DFT results

Compound; Symmetry; Method; Static dielectric constant
Ca₄Si₉O₁₉F₆; P2; DFT-r2SCAN; 7